Calculated properties

MS-B86bl predicts that Fe2InSi (P4/mmm) has a ΔHf of 0.02 eV/atom.
LDA predicts that cubic WIrCoCu (F4̄3m, No. 216) (at p = 2 GPa) has a calculated energy gap of 0.00 eV.
PBEsol gives V2Ru (I4/mmm) a Debye temperature from elastic constants of 515.4 K.
RPA@r2SCAN predicts that WAlO4 (Cmmm) has a configurational energy (P21/c ordering taken as zero) of -83.58 meV atom⁻¹.
r2SCAN predicts that anti-K2NiF4-type Ca₄Bi₂O (+1.5% uniaxial deformation along [100]) has a mh* (harmonic average over directions) of 0.224 m0, a strain energy of 1.525 meV atom⁻¹ and a tension-positive uniaxial stress of 1.310 GPa.
HSE06+BSE gives SO3 (Ama2) a binding energy of the lowest zero-momentum exciton of 2.410 eV, an energy of the first bright exciton of 5.560 eV and a n(589 nm) with excitonic effects of 1.643.
PET-OMat-S (machine-learned potential) predicts that orthorhombic Na₂AuBi (Cmcm, No. 63) has an average volume per atom of 27.6 A^3/atom.
MS-PBEl gives rhombohedral TaRuCu₃Pt (R3m, No. 160) a D(E) averaged from about 0.4 eV below to about 0.4 eV above EF of 0.818 states/eV per atom.
RPA@r2SCAN gives rhombohedral VSiO₂ (R3̄m, No. 166) a ΔHf of -1.78 eV/atom.
r2SCAN predicts that Sc3Zr3MnSb2 (P-62m) (at 3 GPa) has a D(E) averaged from about 0.2 eV below to about 0.2 eV above EF of 0.876 states/eV per atom, a spin polarization near the Fermi level of 27.00 % and a max. atomic spin moment ms of 2.126 Bohr magnetons.
EAM (force field) gives trigonal FeCo₉Pt₂ (P3m1, No. 156) (+1% (112̄0) biaxial strain) an average volume per atom of 11.8 A^3/atom.
r2SCAN predicts that triclinic Cs₂AlInC₄O₁₂ (P1̄, No. 2) has an average volume per atom of 14.2 A^3/atom.